| Compound | Symmetry | Method | Remark | Formation energy per atom [eV/atom] |
|---|---|---|---|---|
| Cd$_{6}$SiGeO$_{2}$ | Imm2, orthorhombic | DFT-r2SCAN | doubtful: it includes the strain energy of another functional's geometry | -0.19 |
| Ge3Si2C | I-4m2 | PW91 | - | 0.39 |
| GeSi$_{4}$C$_{5}$ | R3m, rhombohedral | PBEsol+D3 | - | -0.12 |
| GeWO$_{5}$ | I4mm, tetragonal | DFT-PBE | doubtful: it includes the strain energy of another functional's geometry | -1.70 |